DFT results

Mg₂SeSO₈ [No. 38]; mBJ; electron effective mass m* 0.91 m_0